DFT results

| crystal | space group | system | theory | B–P interatomic distance (4 closest P neighbours) [Å] | force constant k of the B–P stretch (4 nearest P atoms) [eV/Å²] |
|---|---|---|---|---|---|
| cubic boron phosphide | - | - | DFT-HSE06 | 1.96 | 10.1 |
| zinc-blende GaP | F-43m | B on Ga's site, neutral | DFT-HSE06 | 2.07 | 4.7 |